Simulation summary

We ran rVV10 on ZnInAsSe(11-20) (R3m) (thickness t = 16.7 Å) and found that its calculated energy gap is 0.62 eV.
We ran r2SCAN+D3(BJ)-ATM on LaRhGe2 (Cmcm) and found that its calculated energy gap is 0.00 eV.